First-principles data

Within optPBE-vdW, GaB4AsP3Sb in P1 (remark: doubtful: it includes the strain energy of another functional's geometry) is found to have a mixing energy relative to GaB4P4Sb and GaB4As4Sb in the I-4 structure of 2.463 meV atom⁻¹.